gaseous Al(NMe2)3, name: tris(dimethylamido)aluminium / ωB97X-D3(BJ) / aluminum–nitrogen distance (centre to ligand) 1.778 Å / angle subtended at Al by two N atoms 120 deg
gaseous Al(NEtMe2)⁺, singlet, cation of: (ethyldimethylamine)aluminium / ωB97X-D3(BJ) / Al–N interatomic distance 2.073 Å
gaseous Al(NH2)2⁻, singlet, anion of: diamidoaluminium / ωB97X-D3(BJ) / aluminum–nitrogen distance (centre to ligand) 1.859 Å / angle subtended at Al by two N atoms 99 deg
reactant complex of the gas-phase ligand exchange Ru(Me-amd)2(CO)2 + Al(CH3)3 → Ru(Me-amd)(CH3)(CO)2 + Al(Me-amd)(CH3)2, singlet; Me-amd: N,N'-dimethylacetamidinate / ωB97X-D3(BJ) / r(Al–N) for the bond made in the reaction 2.05 Å / Mayer bond order for the aluminum–nitrogen bond established in the course of the reaction 0.40
the transition state of the gas-phase ligand exchange Cu(Me-amd) + AlCl3 → CuCl + Al(Me-amd)Cl2, singlet path, step 2 of 2; Me-amd: N,N'-dimethylacetamidinate / ωB97X-D3(BJ) / r(Al–N) for the bond made in the reaction 1.93 Å / Mayer bond order for the aluminum–nitrogen bond established in the course of the reaction 1.01
transition state of the gas-phase ligand exchange Cu(iPr-amd) + AlH(CH3)2 → CuH + Al(iPr-amd)(CH3)2, singlet path, step 2 of 2; iPr-amd: N,N'-diisopropylacetamidinate / ωB97X-D3(BJ) / r(Al–N) for the bond made in the reaction 1.91 Å / Mayer bond order for the aluminum–nitrogen bond established in the course of the reaction 0.94
transition state of the gas-phase silylation Al(N(CH3)2)3 + SiH4 → Al(N(CH3)2)2(SiH3) + HN(CH3)2, singlet PES / ωB97X-D3(BJ) / Al-N distance (breaking bond) 1.88 Å / Mayer bond order of the scissile aluminum–nitrogen bond 0.74 / H-Si distance (breaking bond) 1.84 Å / Mayer bond order of the scissile hydrogen–silicon bond 0.46 / incipient Al–Si bond distance 2.73 Å / MBO(Al···Si) for the bond being formed 0.44